initially bare bixbyite Y2O3(111), after replacing 1.5 O per nm² by 2 Br each, reaction O(surface) + Br2(g) → 2 Br(surface) + 1/2 O2(g), 1.94 nm² cell | RPBE//r2SCAN+rVV10 (remark: not checked against measurements) | average reaction energy from zero to this coverage -1.43 eV
wurtzite AlN (space group P63mc), Hf on Al's site next to Ti on Al's site, charge -1, spin 3/2, about C1 symmetry, nucleus: Ti with 4 N at 2.07 to 2.18 Å, part of the defect and with the most spin | HSE (remark: transition-metal guests' couplings missed their lab check; the ground state is unsure; the orbital term is left out, and may be large) | dipolar hyperfine constant T for ⁴⁷Ti (A∥ = a_iso + 2T) -3.76 MHz